Computed values

HSE06 hybrid DFT gives Rb2RuONI5 (Pnma) a theoretical electronic band gap of 2.20 eV.
evGW0 gives Ba2Si5N8 (Pmn21) a theoretical electronic band gap of 4.85 eV. As measured, it has an optical gap of 4.0 eV (approximate, reflection spectra).
r2SCAN meta-GGA gives U4Rb3O12 (Im-3m, no. 229) an E_f of -3.18 eV atom⁻¹.
r2SCAN meta-GGA gives the FeMn4Ge3(2-1-12) surface (P-31m, no. 162) a work function Φ of 4.30 eV.
r2SCAN meta-GGA predicts that the (0 1 0) face of PZT 40/60 (Pb5Zr2Ti3O15) (Pmm2, no. 25) has a surface energy of 0.74 J m-2.
r2SCAN meta-GGA gives the Au31KS16(01-12) surface (R-3m, no. 166) (remark: perhaps lowered by a distortion) a surface energy of 0.45 J m-2.
HSE06+D3 predicts that CdGa4P4S (Cm) has an E_f of -0.52 eV atom⁻¹.
r2SCAN meta-GGA predicts that the Pb3Pd12Hf(0 0 1) surface (P4/mmm, no. 123) has an E_ads(H) from r2SCAN of -0.50 eV, an E_ads(S) from r2SCAN of -1.98 eV and a difference in adsorption energies (H minus S) at the r²SCAN level of 1.48 eV.